{"compound": "tetragonal Sc2Co", "space_group": "I4/mcm", "method": "DFT (r2SCAN)", "net magnetization [μB per atom]": 0.00}
{"compound": "cubic Ba2NiZrO6", "space_group": "Fm-3m", "method": "r2SCAN, of the electrons alone, at long wavelengths", "optical refractive index": 2.890, "optical anisotropy Δn": 0.000}
{"compound": "trigonal K2SO3", "space_group": "P-3m1", "method": "r2SCAN+rVV10", "ΔHf [eV per atom]": -1.91, "measured": "formation enthalpy = -267.7 kcal/mol (291 K)"}
{"compound": "3R-CuScO2", "method": "HSE06, of the electrons alone, at long wavelengths", "optical anisotropy Δn": 0.176, "optical refractive index": 2.154}